Simulation summary

CuInGeSe4 (space group I-4) by r2SCAN+rVV10 -> volume 25.1 Å³/atom